bulk SiGe (F-43m) in which 1.56% of the silicon sites are occupied by cadmium (impurity density 3.7×10²⁰ cm⁻³), ordered alloy, periodically repeated neutral dopants, lattice constants fixed at the undoped r2SCAN values, no SOC / DFT (r2SCAN) (remark: not checked against measurements; its carriers are neither clearly free nor bound) / shift of the conduction band edge on doping (aligned at the host's cores): 0.036 eV / spectral weight kept by the conduction band edge: 98 % / share of the conduction band edge on Cd: 0.4 %
Si3Ge in the P-4m2 structure with 1.04% substitution of Si by Tl (3.8×10²⁰ cm⁻³), ordered alloy, neutral dopant supercell, mm2 site bonded to 2 Si and 2 Ge, cell not relaxed after doping (undoped r2SCAN lattice), no spin-orbit / LAK on r2SCAN geometries (remark: not checked against measurements; another form is close in energy, and other methods may prefer it; its carriers are neither clearly free nor bound) / shift of the conduction band edge on doping (aligned at the host's cores): 0.021 eV / spectral weight kept by the conduction band edge: 98 % / share of the conduction band edge on Tl: 0.4 %